RPBE on rescaled PBEsol geometries predicts that adsorbed N* on the (111) facet of cubic Cu (Fm-3m) (unreconstructed, with the A step (close-packed, with a square microfacet), on the vicinal (557) surface with terraces 12.4 Å wide, one N per 7.6 Å of step, with N at the step, bonded to 2 Cu of the step's edge and 2 Cu of the step's foot) (remark: not checked against measurements) has a ΔE vs. lowest-energy terrace site of -0.51 eV.

RPBE on rescaled PBEsol geometries gives adsorbed Cl* on the (0001) facet of hexagonal Ru (P63/mmc) (unreconstructed, with the B step (close-packed, with a triangular microfacet), on the vicinal (01-19) surface with terraces 10.5 Å wide on average, between A and B steps in turn, one Cl per 8.1 Å of step, with Cl in the terrace's middle, in an hcp hollow, bonded to 3 Ru of the terrace) (remark: not checked against measurements; a single point with large forces left, so relaxing it would change the energy) a ΔE vs. lowest-energy terrace site of 0.09 eV.